formula	system	method	remark	std. dev. of formation energy over sites, q = -1 [eV]
interstitial H in amorphous In2O3 (in cells of 150 atoms)	Fermi level at the conduction band edge, relative to ½H2	HSE06 (relaxed in HSE06)	a learned potential made the glass; not checked against measurements; some of its traps are shallow in r2SCAN, and may ionise in a larger cell	0.77